Calculated properties

Task: estimate the r2SCAN with HSE06 band edges result for B vacancy in Lu3B5O12 [Pmna] (site 8i at 0.2 0.47 0.85, in the growth that favours it most) (remark: further charges may be stable).
Answer: defect formation enthalpy with the Fermi energy at midgap 0.68 eV

Task: estimate the r2SCAN+rVV10 with HSE06 band edges result for S on Br's site in K2SeBr6 [P4/mnc] (site 4e at 0 0 0.24, in equilibrium with the phases into which the crystal would decompose).
Answer: charge-state +1 formation energy (E<sub>F</sub> at the VB maximum) 0.68 eV, charge-state 0 formation energy (E<sub>F</sub> at the VB maximum) 1.11 eV and charge-state -1 formation energy (E<sub>F</sub> at the VB maximum) 2.26 eV

Task: estimate the r2SCAN+U result for a configurationally random alloy of (V<sub>0.625</sub>Fe<sub>0.375</sub>)<sub>2</sub>O<sub>3</sub> [R-3c, #167].
Answer: formation energy per atom -2.21 eV atom⁻¹

Q: What does r2SCAN+U give for the (100) facet of Ba<sub>2</sub>FeTaO<sub>6</sub> [Fm-3m, #225] (outermost layer Ba<sub>2</sub>O<sub>2</sub>, subsurface FeTaO<sub>4</sub>, from the bulk band edges)?
A: The VBM depth below vacuum is 3.57 eV.